First-principles data

With vdW-DF2, we obtain for WTiV₂S₈ in Pmm2 an atomic volume of 20 Å³ per atom.

With LAK, we obtain for IrCo₂Si₃ in P4/mmm an electronic DOS in a window of about ±0.2 eV centered on the Fermi energy of 0.612 states/eV per atom.

With PBEsol+DMFT, we obtain for Rh₃ScC in Pm-3m a largest screened d-shell local moment in the paramagnetic phase of 0.026 Bohr magnetons, a max. instantaneous d moment of 1.241 Bohr magnetons and a quasi-particle mass in units of the bare band mass of 1.125.

With PBEsol, we obtain for SnPt₅ in C2/m an incompressibility of 247 GPa.

With HLE17, we obtain for Ga2S5 in I4/m (remark: doubtful) a direction-averaged hole mass mh (harmonic mean) of 1.132 m_0.

In the lab, BN (F-43m) shows a formation enthalpy of -266.1 kJ/mol (cubic (c-BN), 298 K). Calculations on cubic boron nitride with rVV10 yield a formation enthalpy of -1.2 eV/atom.

Calculations on AlGa₂N₂P in P3m1 ((11-20) plane strained biaxially by +1%) with r2SCAN yield an atomic volume of 14 Å³ per atom.

Calculations on ordered Mg₀.₂₅Cd₀.₇₅S in P3m1 (+3% [0001] uniaxial strain, lateral dimensions fixed) with HSE06 yield a calculated band gap of 2.4 eV.

Calculations on AlB₃N₄ in Cm (-0.8% strain applied along the [100] axis) with MS-B86bl yield a calculated band gap of 2.9 eV.

With HSE06, we obtain for TiLaAs in P4/nmm (remark: without LO-TO splitting) a highest phonon wavenumber at q = 0 (without LO–TO splitting) of 292 1/cm.

Calculations on AlAgMg₂ in P6₃/mmc with PET-OMat-S (machine-learned potential) yield a minimum optical phonon frequency ω_min at the Γ point (imaginary modes negative) of 62.69 1/cm.

Calculations on SbPTeSe₂ in Cm with HSE06+D3(BJ) (remark: doubtful: it includes the strain energy of another functional's geometry) yield a formation enthalpy of 0.0 eV/atom.

Calculations on GaLi₃ in Fm-3m with r2SCAN+D3(BJ)-ATM yield an electronic DOS in a window of about ±0.2 eV centered on the Fermi energy of 0.363 states/eV per atom, a mean carrier speed at the Fermi energy of 8.785 10⁵ m/s, a direction-averaged Drude plasma frequency of 7.044 eV and a ρ × λ (directional average) of 9.067 10⁻¹⁶ Ω m².

Calculations on AgLa₂F₈ in C2/m with HSE12 yield a calculated band gap of 0.0 eV.

With r2SCAN, we obtain for InHfSeS in R3m an atomic volume of 25 Å³ per atom.

Calculations on AgPtW in P4/nmm with EAM (force field) yield a minimum optical phonon frequency ω_min at the Γ point (imaginary modes negative) of 46.31 1/cm.